Simulation summary

ordered Ge0.2Si0.8 (Cm), +0.5% (100) biaxial strain / PBE / longest distance from Ge to its first shell of neighbours: 2.440 Å / strain normal to the (100) plane: -0.244 %